Computed values

## the reaction CHCCHCHC* → CHCCH* + CHC* on N-terminated ε-TaN(10-11)
rev-vdW-DF2 results
remark: not checked against measurements
reaction energy for separately adsorbed reactants and products: -0.33 eV

## the reaction NH3* → NH2* + H* on Si-terminated C54-TiSi2(111)
optB88-vdW//rev-vdW-DF2 results
remark: not checked against measurements
reaction energy for separately adsorbed reactants and products: -0.34 eV

## SiHI(ads) → SiH(ads) + I(ads) on Si-terminated Mo3Si(110)
r2SCAN+rVV10//rev-vdW-DF2 results
remark: not checked against measurements
reaction energy for separately adsorbed reactants and products: -0.25 eV

## surface reaction Hacac(ads) → acac(ads) + H(ads) on Ru(0001), Hacac: acetylacetone (enol), acac: acetylacetonate
optB88-vdW//rev-vdW-DF2 results
remark: not checked against measurements
reaction energy for separately adsorbed reactants and products: -0.55 eV

## breakdown of CHC(C)O already adsorbed on iridium (211) into CCO* and CH*
optB88-vdW//rev-vdW-DF2 results
remark: not checked against measurements
reaction energy for separately adsorbed reactants and products: 0.04 eV

## β-Si3N4(0001) surface with 6.0 NH2 and 6.0 NH groups per nm², etch step (*N)2SiF2 + H2O(g) → (*N)SiF2(OH) + *NH (H2O breaking the Si-N back bond; once the site has reacted with 1 HF; the site also has a dative bond to *NH2), 1.50 nm^2 surface supercell
HSE06-D3(BJ)//r2SCAN+rVV10 results
remark: not checked against measurements; other bonds change too
reaction energy ΔE = E(product) − E(separated reactants), most favorable site found: -1.12 eV

## surface step Si2H6* + I* → SiH3SiH2* + HI* on the (111) face of molybdenum
optB88-vdW//rev-vdW-DF2 results
remark: not checked against measurements
reaction energy for separately adsorbed reactants and products: 1.03 eV

## clean Pt(111) surface, reaction Ru(C6H6)(chd) → C12H13Ru* + H* (by C-H scission; Ru(C6H6)(chd) = (benzene)(1,3-cyclohexadiene)ruthenium), simulation cell cross-section 1.07 nm²
r2SCAN+rVV10 results
remark: not checked against measurements; its electronic state is in doubt
ΔE, separated reactants → adsorbed products, annealed surface: -3.32 eV

## AlN with an amorphous structure, reaction Al-N + H2 → Al-H + H-N of one molecule with one Al-N bond, at one 2.06 Å bond picked as typical, with the attacked Al bonded to 4 N, and the leaving N to 5 Al at angles of 90°, 96°, 110° and 154° to the bond
PBE0-D3(BJ) on r2SCAN+rVV10 geometries results
remark: the same calculation in r2SCAN+rVV10 missed its lab check on reaction energies; a learned potential made the glass; other bonds change too; the search is unsure in glasses with a metal; the molecule falls apart with no barrier; includes a lasting rearrangement of the glass
overall reaction energy from the free gas molecule and guest-free glass to the product (negative if downhill): 1.11 eV

## c-[CCH2CH2CHCHCHCH2CH]* + O* → c-[CCCH2CH2CHCHCHCH2]* + OH* on Rh(211)
RPBE//rev-vdW-DF2 results
remark: not checked against measurements
reaction energy for separately adsorbed reactants and products: -0.47 eV

## reaction Al(N(CH3)2)2* → Al(N(CH3)2)* + N(CH3)2* on Al-terminated Al3Ti(110)
RPBE//rev-vdW-DF2 results
remark: this method puts whole depositions too far uphill
reaction energy for separately adsorbed reactants and products: 0.62 eV

## α-cristobalite SiO2(101) with single silanols (one OH per surface Si) at 4.9 per nm², reaction O-Zr(C5H5)(NMe2)2* → O-Zr(C5H5)(NMeCH2)* + HNMe2 (hydrogen transfer between ligands; following O-H* + ZrCp(NMe2)3 → O-Zr(C5H5)(NMe2)2* + HNMe2; the grafted Zr is bonded to one O of the surface), periodic surface cell, 1.63 nm²
HSE06-D3(BJ)//r2SCAN+rVV10 results
remark: not checked against measurements
reaction energy with products still adsorbed: 0.59 eV